compound & space group & method & electron-phonon resistivity at 300 K [micro-ohm cm] \\
\hline
tetragonal Zr$_{2}$HfIn$_{3}$ & P4/mmm & GGA-PBEsol & 15.6 \\